DFT results

amorphous MoO3 with 4.1 OH per nm² (a model of molybdenum's native oxide), reaction aniline → NHPh* + H* (by N-H scission), 1.46 nm² cell by r2SCAN+rVV10 (remark: this method missed its lab check on barriers; a spin crossing wasn't calculated; an electron probably moves on adsorption; its electronic state is in doubt; one patch of a glass that a learned potential made; the adsorbed molecule is an ion; the path was followed in a higher electronic state) -> activation barrier relative to the adsorbed state 1.47 eV
OH-terminated 4H-SiC(0001) (one OH per surface Si atom), reaction O-H* + MoOCl4 → O-MoCl4(OH)*, lateral cell area: 0.98 nm² by HSE06-D3(BJ)//r2SCAN+rVV10 (remark: r2SCAN+rVV10 missed its lab check on barriers; a lower path may exist; an electron probably moves on adsorption; its electronic state is in doubt; on the hexagonally stacked one of this polytype's two terraces) -> activation barrier relative to the adsorbed state 1.39 eV
Si(111) surface with each topmost Si atom bonded to one H atom, etch step (*Si)SiH3 + HF(g) + H2O(g) → *SiH + H2O(g) + SiH3F(g) (HF breaking the last Si-Si back bond, with H2O as the proton's relay), periodic slab with a lateral area of 1.15 nm² by HSE06-D3(BJ)//r2SCAN+rVV10 with a ωB97M-V cluster correction (remark: r2SCAN+rVV10 missed its lab check on barriers) -> Ea (from the adsorbed state) 1.36 eV, transition-state energy relative to the separated reactants 0.73 eV, reverse barrier from the adsorbed products 2.12 eV
H/Ge(100)-(2×1) with H-Ge-Ge-H dimers, etch step (*Ge)2(*GeH)GeH + H2(g) → (*Ge)2GeH2 + *GeH2 (H2 breaking the Ge-Ge dimer bond), periodic slab with a lateral area of 1.28 nm² by r2SCAN+rVV10 (remark: this method missed its lab check on barriers) -> Ea (from the adsorbed state) 2.12 eV, transition-state energy relative to the separated reactants 2.11 eV, Ea,rev 2.09 eV
HfF4(100) surface, ligand transfer F* + Hhfac → hfac* + HF, which hands hfac to a top Hf atom (originally bonded to 6 F), lateral cell area of 1.52 nm² by HSE06-D3(BJ)//r2SCAN+rVV10 (remark: r2SCAN+rVV10 missed its lab check on barriers) -> Ea from the adsorbed state 0.62 eV, transition-state energy relative to the separated reactants -0.63 eV, reverse barrier from the adsorbed products 0.36 eV, overall activation energy with desorption included, taken as the largest climb from any state to a later one 0.63 eV
amorphous Al2O3 with 7.2×10¹⁴ OH/cm², reaction PhCOOH → C7H5O2* + H* (by O-H scission; PhCOOH = benzoic acid), lateral cell area: 1.11 nm² by rev-vdW-DF2//r2SCAN+rVV10 (remark: r2SCAN+rVV10 missed its lab check on barriers; includes a surface proton's move; one patch of a glass that a learned potential made; other bonds change too; the slab has a lower form) -> activation barrier relative to the adsorbed state 0.29 eV
amorphous HfO2 with 6.7 OH per nm², reaction O-H* + Hf(OtBu)4 → O-Hf(OtBu)3* + tBuOH (Hf(OtBu)4 = tetrakis(tert-butoxo)hafnium) at a full inhibitor layer of butylphosphonic acid (bound by BuPO3H2 + OH* → PC4H10O3* + H2O; 3.3 per nm²), less one molecule per cell,, 1.19 nm² cell by optB88-vdW//r2SCAN+rVV10 (remark: not checked against measurements; a surface atom is drawn up, over an unknown barrier; an unconfirmed saddle; crowded by its periodic images; one patch of a glass that a learned potential made) -> activation barrier relative to the adsorbed state 0.93 eV
bare bixbyite In2O3(111), reaction SiMe3(NMe2) → SiMe3* + NMe2* (dissociative adsorption), 1.78 nm² slab cell by rev-vdW-DF2//r2SCAN+rVV10 (remark: r2SCAN+rVV10 missed its lab check on barriers) -> Ea from the adsorbed state 0.70 eV, transition-state energy relative to the separated reactants -0.42 eV, Ea,rev 1.35 eV, overall energy barrier (largest rise from any state to a later one) 0.70 eV
bare W(110), reaction [C2H3O2]* + MoOF4 → F* + [C2H3O2]MoOF3* at a full inhibitor layer of acetic acid (bound by AcOH → C2H3O2* + ½ H2; 7.4 per nm²), 1.48 nm² cell by optB88-vdW//r2SCAN+rVV10 (remark: not checked against measurements; a higher saddle may lie on the way; from a constrained structure, not a true saddle; the adsorbed precursor is ionized, so this holds only at about one per cell) -> activation barrier relative to the adsorbed state 2.49 eV
amorphous SiN:H containing 20 at.% hydrogen (modeled as Si44N62H26), reaction Si-N + H2 → Si-H + H-N of one molecule with one Si-N bond, reaction at the bond whose TS lies lowest of those examined by PBE0-D3(BJ) on r2SCAN+rVV10 geometries (remark: barely checked against measurements; the glass is a bond-switching model; probably about 0.2 eV too low, to judge by coupled cluster on molecules; the attacked bond doesn't fully break) -> activation energy relative to the molecule's lowest-energy state next to the bond 1.11 eV
a-Si:H supercell of composition H12Si108 (hydrogen atomic fraction 10%), reaction Si-H + HF → Si-F + H2 of one molecule with one Si-H bond, mean from a sample of 3 typical bonds by PBE0-D3(BJ) on r2SCAN+rVV10 geometries (remark: barely checked against measurements; a learned potential made the glass; probably about 0.2 eV too low, to judge by coupled cluster on molecules) -> activation energy relative to the molecule's lowest-energy state next to the bond 1.48 eV
Cl-covered Si(001)-2×1, reaction P(SiH3)3(g) + Cl* → P(SiH3)2* + SiH3Cl(g) (exchange with a surface group; the two bonds swap partners) at a surface Ge atom next to Si, 2.36 nm² cell by ωB97M-V//r2SCAN+rVV10 with a CCSD(T) cluster correction (remark: not checked against measurements) -> Ea from the adsorbed state 0.89 eV, transition-state energy relative to the separated reactants 0.50 eV, reverse barrier from the adsorbed products 0.84 eV
non-crystalline Si2N2O, reaction Si-N + HF → Si-F + H-N of one molecule with one Si-N bond, reaction at the bond whose TS lies lowest of those examined by r2SCAN on r2SCAN+rVV10 geometries (remark: barely checked against measurements; a learned potential made the glass; probably about 0.2 eV too low, to judge by coupled cluster on molecules; the molecule may have easier ways to react; the attacked bond doesn't fully break) -> activation energy relative to the molecule's lowest-energy state next to the bond 0.38 eV
clean Cu(111) surface, reaction RuO4 → RuO4* (between the inhibitors) at a full inhibitor layer of aniline (bound by aniline → C6H6N* + ½ H2; 5.4 per nm²), less one molecule per cell,, lateral cell area: 1.48 nm² by r2SCAN+rVV10 (remark: not checked against measurements; the adsorbed precursor is ionized, so this holds only at about one per cell; the top may be a constrained point on the way into the layer) -> activation barrier relative to the adsorbed state 0.87 eV
amorphous Ta2O5 with 4.7 OH per nm², reaction [C5H7O2]* + Ru(EtCp)2 → EtCp* + [C5H7O2]Ru(EtCp)* (Ru(EtCp)2 = bis(ethylcyclopentadienyl)ruthenium) at a full inhibitor layer of acetylacetone (enol) (bound by Hacac + OH* → C5H7O2* + H2O; 3.1 per nm²), 1.27 nm² cell by HSE06-D3(BJ)//r2SCAN+rVV10 (remark: not checked against measurements; a higher saddle may lie on the way; crowded by its periodic images; from a constrained structure, not a true saddle; one patch of a glass that a learned potential made; the constraint may raise the top; the slab has a lower form) -> activation barrier relative to the adsorbed state 4.62 eV
Al-adatom-stabilized clean AlN(000-1)-(2×2) surface, reaction Ga(C2H5)3(g) → Ga(C2H5)2* + C2H5* (dissociative adsorption; Ga(C2H5)2 goes to the N rest atom and C2H5 to the Al adatom) at an adatom and the nearest rest atom (bare Al and bare N), 1.00 nm² slab cell by HSE06-D3(BJ)//r2SCAN+rVV10 (remark: r2SCAN+rVV10 missed its lab check on barriers) -> Ea from the adsorbed state 0.05 eV, transition-state energy relative to the separated reactants -3.33 eV, Ea,rev 1.03 eV
amorphous SiO2 with 4.1×10¹⁴ OH/cm², reaction O-H* + Ru(PhEt)(Et-chd) → O-Ru(PhEt)(Et-chd·H)* (Ru(PhEt)(Et-chd) = (1-ethyl-1,4-cyclohexadiene)(ethylbenzene)ruthenium) at a full inhibitor layer of (dimethylamino)trimethylsilane (bound by SiMe3(NMe2) + H* → SiC3H9* + C2H7N; 2.8 per nm²), lateral cell area: 1.45 nm² by HSE06-D3(BJ)//r2SCAN+rVV10 (remark: not checked against measurements; a higher saddle may lie on the way; a spectator ligand has slipped on or left its metal; an unconfirmed saddle; crowded by its periodic images; one patch of a glass that a learned potential made; the slab has a lower form) -> activation barrier relative to the adsorbed state 3.83 eV
m-ZrO2(-111) hydroxylated with 4.5 bridging OH nm⁻², reaction O-H* + Hf(NO3)4 → O-Hf(NO3)3* + HNO3, lateral cell area: 1.33 nm² by optB88-vdW//r2SCAN+rVV10 (remark: r2SCAN+rVV10 missed its lab check on barriers; a higher saddle may lie on the way; a lower path may exist; includes a rearrangement of the surface; the adsorbed molecule has a nearly broken bond; the saddle may be that of another motion) -> activation barrier relative to the adsorbed state 1.59 eV
amorphous WO3 with 4.1 OH per nm² (a model of tungsten's native oxide), reaction MoCl5 → MoCl4* + Cl* at a full inhibitor layer of bis(dimethylamino)dimethylsilane (bound by SiMe2(NMe2)2 + 2 H* → SiC4H13N* + C2H7N; 2.0 per nm²), 1.46 nm² cell by optB88-vdW//r2SCAN+rVV10 (remark: not checked against measurements; from a constrained structure, not a true saddle; one patch of a glass that a learned potential made; the reference layer relaxed to a lower form) -> activation barrier relative to the adsorbed state 0.52 eV
clean Si(001)-2x1, one subsurface As just under the site, reaction SiH3CH3(g) → SiH2CH3* + H* (dissociative adsorption) at the two atoms of one dimer (bare Si and bare Si), 2.36 nm² slab cell by rev-vdW-DF2//r2SCAN+rVV10 (remark: r2SCAN+rVV10 missed its lab check on barriers; its electronic state is in doubt) -> Ea from the adsorbed state 0.43 eV, overall energy barrier (largest rise from any state to a later one) 0.43 eV
hydroxylated wurtzite ZnO(10-10), with 3.0 terminal OH, 3.0 bridging OH and 3.0 H2O per nm², reaction O-H* + Hf(NEtMe)4 → O-Hf(NEtMe)3* + HNEtMe (first ligand exchange), 1.34 nm² slab cell by r2SCAN+rVV10 (remark: this method missed its lab check on barriers; a barrierless path may exist) -> Ea from the adsorbed state 0.02 eV, transition-state energy relative to the separated reactants -1.52 eV, reverse barrier from the adsorbed products 0.17 eV
Ir(111) with 3.9 F per nm² on its terrace, etch step *IrF + *F → IrF2(g) (the Ir is an adatom, and takes F from the terrace), 1.02 nm² cell by r2SCAN+rVV10 (remark: not checked against measurements; a higher saddle may lie on the way; a structure isn't fully relaxed) -> activation energy barrier 0.64 eV
clean TiN(100), reaction MoCl5 → MoCl4* + Cl* at a full inhibitor layer of butanal (bound by butanal → C4H7O* + ½ H2; 5.6 per nm²), lateral cell area: 1.78 nm² by r2SCAN+rVV10 (remark: not checked against measurements; from a constrained structure, not a true saddle; the adsorbed precursor is ionized, so this holds only at about one per cell; the inhibitors move aside, over an unknown barrier; the top may be a constrained point on the way into the layer) -> activation barrier relative to the adsorbed state 0.44 eV
OH-covered amorphous InGaZnO4 (6.9 nm⁻²), etch step *Ga + *OH + HF(g) → *Ga-F + H2O(g) (HF turning OH into H2O, with its F going to Ga), lateral cell area of 1.16 nm² by r2SCAN+rVV10 (remark: not checked against measurements; one patch of a glass that a learned potential made; the barrier may be largely the molecule's release from another site; the surface is metastable, as it has a lower form) -> Ea from the adsorbed state 0.16 eV, transition-state energy relative to the separated reactants -0.75 eV, reverse barrier from the adsorbed products 0.39 eV, overall activation energy with desorption included, taken as the largest climb from any state to a later one 0.80 eV